Computed values

Task: estimate the r2SCAN+U result for Li₂Cr₂B₄O₉(OH)₃ [P1, No. 1] (remark: the magnetic order is undecided).
Answer: maximum magnetic moment on an individual atom 2.35 μB, saturation magnetization 0.35 T and E(lowest non-FM order) − E(FM) 0.0 meV per magnetic atom

Q: What does r²SCAN give for VPd₃S [Cc, No. 9]?
A: The maximum magnetic moment on an individual atom is 1.81 μB, the saturation magnetization is 0.00 T, the magnitude of the spin polarization at the Fermi level is 0.00 % and the E(lowest non-FM order) − E(FM) is -42 meV per magnetic atom.